## Sr3FeSn2O9 [P-3m1, #164]
GGA-PBEsol results
mean atomic volume: 13 Å^3/atom